{"formula": "N on O's site in amorphous In-Ga-Zn oxide (In:Ga:Zn = 2:1:1)", "case": "at an O site originally bonded to Ga at 1.83 Å, Ga at 1.88 Å, In at 2.12 Å", "xc": "HSE06 hybrid DFT", "remark": "a learned potential made the glass; not checked against measurements, and a related check on crystals missed; one site in one model", "transition level above valence band (+1/-1) [eV]": 1.65}